Computed values

- SrAgAsO4 (space group Cmcm): MN12-SX calculated band-gap energy 3.09 eV